Simulation summary

ωB97M-V/C-PCM//B3LYP-D4 run on H2O + SiH2(OH)(GeH3) reaction yielding SiH2(OH)2 + GeH4 in water, purely implicit solvation in pure water, undissociated molecules at 1 M (remark: checked against only a few measurements) finished: Gibbs free energy of reaction at 25 °C = -106.4 kJ mol⁻¹
ωB97M-V/C-PCM//B3LYP-D4 run on the aqueous reaction H2O + Si(OH)3(OSi(OH)2(NHSiH3)) → SiH3(NH2) + Si(OH)3(OSi(OH)3), undissociated molecules at 1 mol/L in pure water, no explicit solvent (remark: checked against only a few measurements) finished: Gibbs free energy of reaction at 25 °C = -38.5 kJ mol⁻¹